P4/nmm PrSF (001) covered by Pnnm CuSe2 (101)
functional: r²SCAN+rVV10
remark: this method failed a lab check: work of separation
ideal work of separation (W_sep): 0.33 J/m^2

P-4m2 InGaSb2 (100) [zincblende (110)] covered by P-4m2 CdZnTe2 (112) [zincblende (110)], fit 4
functional: r²SCAN+rVV10
ideal work of adhesion: 0.95 J/m^2
shortest interfacial contact distance: 2.63 Å
interface dipole potential step: 0.17 eV

Fm-3m Na2Se (110) covered by I4/mmm Bi2O2Se (101)
functional: r²SCAN+rVV10
ideal work of separation (W_sep): 0.53 J/m^2
shortest interfacial contact distance: 2.22 Å
interface dipole barrier: -0.74 eV

P4/nmm Bi2OS2 (001) covered by P4/nmm CuMnAs (001)
functional: r²SCAN+rVV10
remark: this method failed a lab check: work of separation
ideal work of separation (W_sep): 1.42 J/m^2